crystal; symmetry; system; functional; remark; result
chalcopyrite CuBS₂; -; copper-site zirconium (Zr_Cu), on 1 of 10 sublattice sites; r2SCAN meta-GGA; -; energy of substitution 2.26 eV
Ga₂V₆C; I4/mmm, #139; (101) slab, 13.2 Å slab; DFT-LDA; -; average DOS within approximately ±0.2 eV of the Fermi level 0.841 states/eV per atom
NbSn2PtS8; P2/m; sheet, 1 layer; HSE06+D3(BJ); doubtful; E_vac − EF 5.62 eV
Cu₂Ti; P6₃/mmc, #194; -; GGA-PBEsol; -; "average DOS within approximately ±0.4 eV of the Fermi level 1.041 states/eV per atom; spin polarisation in the vicinity of the Fermi level 25.32 %; maximum spin magnetic moment on a single atom 0.967 μB"
TmNi4Au; F-43m; -; HSE06 hybrid DFT; -; "average DOS within approximately ±0.4 eV of the Fermi level 0.802 states/eV per atom; spin polarisation in the vicinity of the Fermi level -81.37 %; maximum spin magnetic moment on a single atom 1.341 μB"
Au₆PdMg; Fmmm, #69; (110) slab, 7.0 Å slab; r2SCAN meta-GGA; -; "average distance from each atom to its closest neighbor 2.846 Å; film thickness (nucleus to nucleus) 4.788 Å; separation of the closest pair of atoms 2.789 Å"
Zn₂Ag₂SrBa; P3̄m1, #164; neutral missing zinc atom (V_Zn), 24-atom cell, μi = μi(pure element); r2SCAN+SOC; -; formation energy 0.51 eV
Na3LiS4; C222; -; vdW-DF3-opt1; -; enthalpy of formation -0.89 eV atom⁻¹
RbF2; I4/mmm; Ba substituting for Rb, 1 in 8; HISS; -; average DOS within approximately ±0.4 eV of the Fermi level 0.789 states/eV per atom
VTi₄C₂N₃; R3m, #160; nitrogen-site arsenic (As_N) (site 3 of 3), on 1 of 12 sublattice sites; DFT-LDA; -; average DOS within approximately ±0.4 eV of the Fermi level 0.379 states/eV per atom
MoRuGe; P-6m2; (11-20) surface, 8.4 Å film; HSEsol+SOC; -; calculated bandgap 0.00 eV
CaV4O10; Pm; W substituting for V (site 1 of 4), 1 in 8; GGA-PBEsol; -; "average DOS within approximately ±0.4 eV of the Fermi level 0.226 states/eV per atom; spin polarisation in the vicinity of the Fermi level 26.34 %; total magnetic moment per cell 2.499 μB; maximum spin magnetic moment on a single atom 0.597 μB"